r2SCAN, from the Fermi surface run on Ca3Bi4O12 [Im-3m, cubic] finished: mean plasma frequency = 3.04 eV